DFT results

PET-OMAD-S (machine-learned potential) run on Sn4Ga3MgSr2 (C222, #21), neutral tin vacancy (site 2 of 3), pure-element reservoirs, 30-atom supercell (remark: doubtful) finished: formation energy = 0.1 eV
GGA-PBEsol run on CeOBiS2 (P4/nmm, #129) (remark: doubtful) finished: N(E) within ~0.2 eV of E_F = 1.845 states/eV per atom
DFT-LDA run on Cu2Ir2S5O (P1, #1) (remark: doubtful: it includes the strain energy of another functional's geometry) finished: enthalpy of mixing ΔH_mix from the C2/m end members IrCuO3 and IrCuS3 = 56.82 meV/atom
GGA-PBEsol run on Be2Ge2PSbAs2 (C2, #5) (remark: doubtful: the gap is so narrow that the bands may be inverted) finished: harmonic average of the effective mass of holes over crystal directions = 0.150 m0